Neutral interstitial H (H_i) in CsNaC2 (Pbcm) (supercell of 32 atoms) was studied in optB86b-vdW (remark: doubtful: the moment doesn't fit the electron count, so bands are partly filled on this k-mesh), where its calculated widest gap in the density of states around E_F equals 2.829 eV and its calculated E_gap (HOMO-LUMO) equals 0.000 eV.